We ran r²SCAN, of the electrons alone, at long wavelengths on SrNdCoO4 [I4mm] and found that its birefringence is 0.137 and its index of refraction is 2.471.
We ran r²SCAN, of the electrons alone, at long wavelengths on BiCd4O(BO3)3 [Cm, No. 8] and found that its birefringence is 0.047 and its index of refraction is 1.999.
When NiAsO3 [P1, No. 1] is calculated with HSE06, on the structure from r²SCAN+U, of the electrons alone, at long wavelengths, the birefringence is 0.061 and the index of refraction is 1.962.
When Sr2LaSbO6 [P21/c, No. 14] is calculated with HSE06, of the electrons alone, at long wavelengths, the birefringence is 0.014 and the index of refraction is 1.900.